Simulation summary

TiSe (space group P63/mmc), on the lattice of TiTe; DFT (LDA); density of states within about 0.2 eV of the Fermi energy: 0.952 states/eV per atom
PbTiCl3I3, 2D sheet, +1.6% biaxial strain in its plane; DFT-PBEsol; electron affinity χ: 5.1 eV
ordered Ta1.5Nb0.5O5 (space group Pm), -3.6% biaxial strain in the (001) plane; DFT-PBEsol; hole eff. mass (directional harmonic avg.): 1.804 m_e; energy difference ΔE with respect to the unstrained lattice: 24.40 meV/atom; average in-plane normal stress (+ tensile, − compressive): -5.345 GPa
gamma-TiAl (space group P4/mmm); SevenNet-0 (machine-learned potential); lowest zone-center optical phonon frequency (negative if imaginary): 210.7 cm^-1
MgHgZnTe3 (space group P3m1); HSE03; calculated band-gap energy: 0.0 eV
Sn6SiC5 (space group Cm), at 2 GPa; DFT-r2SCAN; d_max from Sn to its first coordination shell: 3.795 Å; relative volume change: -8.325 %
MnFe3 (space group R-3m); AM05; density of states within about 0.2 eV of the Fermi energy: 1.207 states/eV per atom; average Fermi velocity: 2.606 10⁵ m/s; spin polarisation near the Fermi level: 51.97 %; maximum atom-resolved spin moment: 2.054 Bohr magnetons
ordered Ta0.5Nb0.5P (space group C2), Imm2 order; DFT-PBEsol; E − E(Pc order, 38% unlike pairs): -0.644 meV/atom
Al2NP (space group P3m1); DFT (LDA); bulk modulus: 119 GPa
CuNiRh2F12 (space group P-1); DFT-PBE; enthalpy of formation: -1.6 eV atom⁻¹
Ge2Au2Te5 (space group P-3m1), P-3m1 order with 0% unlike pairs; vdW-DF2; density of states within about 0.4 eV of the Fermi energy: 0.545 states/eV per atom
ordered AgCl0.5Br0.5 (space group Imma), +3.6% biaxial strain in the (001) plane; GFN1-xTB (tight binding); calculated minimum vertical band gap: 1.589 eV
CoBr2, 2D sheet, +0.8% uniaxial strain along a shortest lattice vector; WC; density of states within about 0.2 eV of the Fermi energy: 1.649 states/eV per atom; spin polarisation near the Fermi level: -84.30 %; maximum atom-resolved spin moment: 2.388 Bohr magnetons
Al2O3 (space group Pnnm), at 4 GPa; HSE06@PBE; calculated band-gap energy: 5.3 eV [measured: Al2O3 (phase not stated) at ambient pressure: band gap 9.0 eV (approximate)]
Mg2GeSiN4 (space group Pc), +2.25% uniaxial strain along [100]; DFT (LDA); energy difference ΔE with respect to the unstrained lattice: 4.566 meV/atom; axial stress under uniaxial loading (tensile positive): 6.140 GPa
BaSr2Cl6 (space group P-6), -3% biaxial strain in the (0001) plane; DFT-r2SCAN (remark: doubtful); hole eff. mass (directional harmonic avg.): 1.336 m_e